Computed values

Sn2PtS3Se3 in P3m1
functional: r²SCAN+D3(BJ)
remark: without LO-TO splitting
maximum zone-center phonon frequency (no LO-TO splitting): 338 1/cm

ZnCdSnO3 in P-3m1
functional: DFT (LDA)
remark: doubtful: it includes the strain energy of another functional's geometry
formation energy: -1.3 eV per atom

Cu5Rh in Cmmm, sheared by +3.6% between the [100] and [001] axes
functional: DFT-r2SCAN
lowest zone-center optical phonon frequency (negative if imaginary): 143.1 1/cm

ZnSiAs2 in R3m
functional: PET-OMat-S (machine-learned potential)
remark: without LO-TO splitting
maximum zone-center phonon frequency (no LO-TO splitting): 417 1/cm